First-principles data

Q: What does PBE give for a 2D slab of Pb3SO6?
A: The CBM depth below vacuum is 3.15 eV.

Q: What does PBE+D2 give for a 2D slab of GeSb2Te4 (remark: doubtful)?
A: The CBM depth below vacuum is 4.69 eV.

Q: What does PBEsol give for a sheet of WMoS4 (+1.5% biaxial strain in its plane)?
A: The CBM depth below vacuum is 4.28 eV.

Q: What does r2SCAN give for a 2D slab of HgPbSe2 (strained -1.5% along both in-plane axes) (remark: doubtful)?
A: The CBM depth below vacuum is 5.14 eV.

Task: estimate the MS2 result for a 2D slab of SnO (uniaxially strained by +1.5% along a shortest lattice vector).
Answer: CBM depth below vacuum 2.57 eV

Task: estimate the TPSS result for a sheet of TiSn2S6 (+2.25% biaxial strain in its plane).
Answer: CBM depth below vacuum 5.93 eV

Task: estimate the HSE06 result for a 2D slab of InSbSeTe2 (fixed BiSbSeTe2 cell) (remark: doubtful).
Answer: CBM depth below vacuum 4.80 eV

Task: estimate the BLYP result for a 2D slab of Zr2S2SeTe.
Answer: CBM depth below vacuum 4.70 eV